DFT (PBEsol) predicts that a neutral strontium vacancy defect (7-fold site) in Sr2PtI (P2_1/m) (calculated in a cell of 32 atoms) has a D(E) averaged from about 0.4 eV below to about 0.4 eV above EF of 0.360 states/eV per atom.
r2SCAN meta-GGA gives ordered Ti2TaMo0.5W0.5Al8 (Pm) a ρ_calc of 5.621 g/cm3, a unit-cell parameter a of 6.371 angstrom, a lattice constant b of 7.880 angstrom, a lattice parameter c of 7.824 angstrom, a β angle of the conventional unit cell of 108.0 deg and a Mo–neighbour distance averaged over the 12 closest atoms of 2.816 angstrom.
GAM predicts that a neutral fluorine vacancy defect (site 1 of 3) in Rb3RhF6 (P-1) (30-atom supercell, elemental reference states) (remark: doubtful: it includes the strain energy of another functional's geometry) has a formation energy of 3.82 eV.
DFT (PBEsol) gives neutral interstitial oxygen in Y8As4PSe3 (R-3m) (calculated in a cell of 32 atoms) a D(E) averaged from about 0.4 eV below to about 0.4 eV above EF of 0.224 states/eV per atom.
r2SCAN meta-GGA gives Bi substituting for Ge in Ti5Ge3 (P-31m) (1 in 18) a D(E) averaged from about 0.4 eV below to about 0.4 eV above EF of 0.698 states/eV per atom.
DFT (PBEsol) gives a neutral indium antisite on the scandium site in ScCo2In (P4/mmm) (calculated in a cell of 32 atoms) a D(E) averaged from about 0.4 eV below to about 0.4 eV above EF of 0.557 states/eV per atom.
r2SCAN meta-GGA predicts that ordered Si0.25Ge0.75C (Cm) has a mean atomic volume of 11.5 A^3/atom.
r2SCAN meta-GGA gives a neutral Co-on-Al antisite in Sc2Co3Al (R-3m) (24-atom cell) (remark: doubtful: the cells may be in different spin or electronic states, so their differences needn't come from the stated change) a D(E) averaged from about 0.4 eV below to about 0.4 eV above EF of 0.757 states/eV per atom.